| formula | case | functional | remark | result |
|---|---|---|---|---|
| bare MgO(100) slab | one impact of a neutral 50 eV Ar atom, θ = 0°, impact parameters 0.62 Å to the topmost O and 1.48 Å to the topmost Mg, T = 0 K, depth z positive into the slab from the highest host atom, z < 0 above it | r2SCAN molecular dynamics | one trajectory, not a mean | depth of the projectile (at 0.8 fs) -3.77 Å; depth of the projectile (at 5 fs) -3.12 Å; depth of the projectile (at 9.2 fs) -2.47 Å; depth of the projectile (at 13.4 fs) -1.82 Å; depth of the projectile (at 18 fs) -1.18 Å; depth of the projectile (at 20.1 fs) -0.93 Å |
| fluorinated monoclinic HfO2(-111), with 18.3 F per nm², after adding 6.1 HF per nm² | one impact of a neutral 50 eV Ar atom, θ = 0° from the surface normal, impact parameter b = 1.12 Å (H, depth 2.2 Å) and 0.58 Å (O, depth 2.9 Å), T$_{slab}$ = 0 K, depth = 0 at the topmost host atom, negative above | r2SCAN molecular dynamics | one trajectory, not a mean | depth of the projectile (at 0.8 fs) -3.50 Å; depth of the projectile (at 5 fs) -2.85 Å; depth of the projectile (at 9.2 fs) -2.20 Å; depth of the projectile (at 13.4 fs) -1.55 Å; depth of the projectile (at 17.6 fs) -0.90 Å; depth of the projectile (at 21.8 fs) -0.25 Å |